Simulation summary

With r2SCAN, we obtain for ScSbTe (Pnma) a r2SCAN electron-phonon coupling constant λ at a doping of 0.1 electrons per atom of 0.66, a logarithmic moment ω$_{log}$ of the r2SCAN Eliashberg spectral function at a doping level of 0.1 e⁻/atom of 11.7 meV, a T$_{c}$ (anisotropic, r2SCAN, 0.1 e⁻/atom doping) of 3.9 K and a T$_{c}$ at 0.1 e/atom electron doping (r2SCAN) of 3.8 K. With r2SCAN, we obtain for Hf4O (Cmce) an E$_{f}$ of -1.2 eV per atom. Calculations on Sc$_{2}$SbO (Pmmn) with anisotropic Eliashberg theory in PBEsol (remark: relaxed again into space group P4/nmm) yield an anisotropic Eliashberg T$_{c}$ of 0.2 K. With r²SCAN+rVV10, we obtain for HgIn2GeAs4 (I-42m) a density ρ of 6.27 g cm⁻³, an energy above the lowest-energy combination of other phases of 34 meV/atom, an E$_{coh}$ of 2.96 eV per atom and a density of states at the Fermi level of 0.00 per eV per atom. With r2SCAN, we obtain for MgFeO$_{4}$ (P2/c) an atomic volume of 10 Å^3/atom. Calculations on LaTe2 (Pma2) with r2SCAN yield an E$_{f}$ of -1.6 eV per atom. Calculations on Mg$_{3}$V$_{2}$O$_{8}$ (Cmce) with r2SCAN yield a static relative permittivity of 9. In the lab, it shows a static permittivity of 9.4 (ceramic, microwave frequency). With r2SCAN, we obtain for wurtzite GaN (P63mc) a BTE-calculated LTC along the a axis at 300 K using r2SCAN of 229.96 W/(m·K), a κ$_{lat}$,b (300 K, BTE, r2SCAN) of 229.96 W/(m·K), a lattice thermal conductivity κ$_{L}$ in the c direction at 300 K from the phonon BTE with the r2SCAN functional of 231.70 W/(m·K), a mean free path above which phonons carry half of the heat at 300 K (Boltzmann transport, r²SCAN) of 357.5 nm, an isotropic average of the lattice thermal conductivity tensor at 300 K without isotopic disorder (phonon Boltzmann equation, r2SCAN meta-GGA) of 314.72 W/(m·K) and a relative weight of four-phonon processes in the scattering of heat-conducting phonons at 300 K (r2SCAN Boltzmann transport) of 5.7 %. In the lab, it shows a thermal conductivity of 2 W/(cm K) (single crystal, 1e+18 carriers per cm³, in the basal plane, 298 K, n-type, laser flash) and a thermal conductivity of 2 W/(cm K) (single crystal, 1e+18 carriers per cm³, along c, 298 K, n-type, laser flash). With G₀W₀@r²SCAN (with r²SCAN's spin-orbit coupling added), we obtain for Tl3GeTe3 (P-1) a calculated minimum direct gap minus fundamental gap from G0W0 with spin-orbit coupling of 0.04 eV. With r2SCAN, we obtain for MnC6H2O4N2·2H2O (P-1, #2) a density ρ of 2.01 g cm⁻³, an energy above the lowest-energy combination of other phases of 154 meV/atom and an E$_{coh}$ of 5.00 eV per atom. Calculations on ordered Cd$_{0.25}$Zn$_{0.75}$Te (P$\bar{4}$3m) with r2SCAN yield a net spin moment of 0.0 Bohr magnetons per atom. Calculations on ZnV$_{4}$(PO$_{4}$)$_{6}$ (P$\bar{1}$) with r²SCAN+U yield a density ρ of 3.47 g cm⁻³ and an energy above the lowest-energy combination of other phases of 34 meV/atom.